{"formula": "Ru2Sc3Tl", "sg": "P4/mmm", "xc": "HSE06", "average volume per atom [Å^3/atom]": 18.4}
{"formula": "Co2Si2V", "sg": "I4/mmm", "xc": "PET-OMat-S (machine-learned potential)", "average volume per atom [Å^3/atom]": 12.5}
{"formula": "AgSnTa6", "sg": "Pm-3", "xc": "SevenNet-0 (machine-learned potential)", "average volume per atom [Å^3/atom]": 18.6}
{"formula": "Cu2HgSnTeSe3", "sg": "Cm", "xc": "MACE-MPA-0 (machine-learned potential)", "average volume per atom [Å^3/atom]": 27.0}
{"formula": "Ca3Au2", "sg": "P-3m1", "xc": "optPBE-vdW", "average volume per atom [Å^3/atom]": 28.6}
{"formula": "Ca3Ga2P4", "sg": "C2/c", "xc": "MACE-MPA-0 (machine-learned potential)", "average volume per atom [Å^3/atom]": 22.6}
{"formula": "Be2SnSiAs4", "sg": "I-4", "case": "-0.8% biaxial strain in the (110) plane", "xc": "PET-OMat-S (machine-learned potential)", "average volume per atom [Å^3/atom]": 20.8}
{"formula": "B3NP2", "sg": "Imm2", "case": "uniaxial strain ε = +1.2% along [001]", "xc": "PET-OMAD-S (machine-learned potential)", "average volume per atom [Å^3/atom]": 9.6}